Simulation summary

Q: What does PBEsol ΔSCF on r2SCAN+rVV10 geometries give for a surface Ga atom (bonded to 3 N, and to N of the adsorbate; 0.1 Å below the adsorbate-free surface's top heavy atom) beside reacted SiMe3(NMe2) (split into C4H12NSi (on Ga and N) and CH3 (on Ga)) on bare GaN(10-10) (coverage 1.01 per nm²) (remark: its lab check passed, but had no case like this; other products may be lower)?
A: The Ga 2p3/2 chemical shift referenced to the substrate's own Ga 2p3/2 line is 0.16 eV.

Q: What does HSE06 ΔSCF on r2SCAN+rVV10 geometries give for a surface Ga atom (bonded to 3 O, and to C of the adsorbate; 2.4 Å below the adsorbate-free surface's top heavy atom) beside reacted GaEt3 (split into C4H10Ga (on O) and C2H5 (on Ga)) on bare, unpassivated amorphous InGaZnO4 (coverage 0.86 per nm²) (remark: its lab check passed, but had no case like this; one small patch, and a learned potential made the glass; other products may be lower)?
A: The Ga 2p3/2 chemical shift referenced to the substrate's own Ga 2p3/2 line is -0.32 eV.